Simulation summary

r2SCAN+rVV10 gives monolayer SnS stacked on monolayer SnSb₂Te₄ an interlayer binding energy of 18.7 meV/Å², an interface spacing of 3.36 angstrom and an interface dipole energy of -0.0123 eV.

r2SCAN+rVV10 predicts that Bi2Te2Se on BiBrTe has an interlayer binding energy of 12.6 meV/Å², an interface spacing of 3.65 angstrom and an interface dipole energy of 0.0248 eV.

r2SCAN+rVV10 predicts that monolayer LaOBr stacked on monolayer antimonene has an interlayer binding energy of 9.96 meV/Å², an interface spacing of 3.73 angstrom and an interface dipole energy of -0.102 eV.

r2SCAN+rVV10 predicts that monolayer WSi₂N₄ stacked on monolayer HfSSe has an interlayer binding energy of 16.9 meV/Å², an interface spacing of 3.39 angstrom and an interface dipole energy of -0.115 eV.

r2SCAN+rVV10 gives BN on WSSe an interlayer binding energy of 17.4 meV/Å², an interface spacing of 3.55 angstrom and an interface dipole energy of -0.135 eV.

r2SCAN+rVV10 gives monolayer PtSeTe stacked on monolayer ZrNCl an interlayer binding energy of 12.5 meV/Å², an interface spacing of 3.66 angstrom and an interface dipole energy of 0.0852 eV.

r2SCAN+rVV10 gives monolayer phosphorene stacked on monolayer WS₂ an interlayer binding energy of 18.8 meV/Å², an interface spacing of 3.45 angstrom and an interface dipole energy of 0.0358 eV.

r2SCAN+rVV10 gives monolayer MoSTe stacked on monolayer Mo₀.₅W₀.₅S₂ an interlayer binding energy of 18.0 meV/Å², an interface spacing of 3.70 angstrom and an interface dipole energy of -0.106 eV.

r2SCAN+rVV10 gives monolayer antimonene stacked on monolayer WSe₂ an interlayer binding energy of 13.8 meV/Å², an interface spacing of 3.71 angstrom and an interface dipole energy of 0.00328 eV.

r2SCAN+rVV10 predicts that HfSe3 on GaS has an interlayer binding energy of 14.5 meV/Å², an interface spacing of 3.53 angstrom and an interface dipole energy of -0.00655 eV.

r2SCAN+rVV10 gives HfNCl on SiH an interlayer binding energy of 8.33 meV/Å², an interface spacing of 2.68 angstrom and an interface dipole energy of -0.0357 eV.

r2SCAN+rVV10 gives monolayer SnS stacked on monolayer PbFI an interlayer binding energy of 13.1 meV/Å², an interface spacing of 3.60 angstrom and an interface dipole energy of 0.141 eV.

r2SCAN+rVV10 predicts that monolayer BiTeI stacked on monolayer SnS₂ has an interlayer binding energy of 11.1 meV/Å², an interface spacing of 3.57 angstrom and an interface dipole energy of -0.0399 eV.

r2SCAN+rVV10 gives MoTeS on BiOI an interlayer binding energy of 14.2 meV/Å², an interface spacing of 3.54 angstrom and an interface dipole energy of 0.108 eV.

r2SCAN+rVV10 predicts that monolayer InOCl stacked on monolayer PdS₂ has an interlayer binding energy of 10.3 meV/Å², an interface spacing of 3.23 angstrom and an interface dipole energy of -0.0350 eV.

r2SCAN+rVV10 predicts that monolayer SnS stacked on monolayer MoSSe has an interlayer binding energy of 19.4 meV/Å², an interface spacing of 3.41 angstrom and an interface dipole energy of -0.0603 eV.